Calculated properties

* a shorted capacitor of polar (Pca21) Hf0.5Zr0.5O2 (001) between N-ended TiN(111) electrodes, 8 cation planes thick, ordered alloy, rock-salt TiN strained to fit the film, abrupt single-domain model, polarization counted from cubic fluorite, with 1 O added for each outermost cation at its top interface, polarized away from the top interface: TASK on r2SCAN+rVV10 geometries (remark: not checked against measurements; an electrode reconstructed; sensitive to spin; an electrode reconstructed in the reference capacitor) change in electron barrier height at the top interface relative to the stoichiometric interface 1.14 eV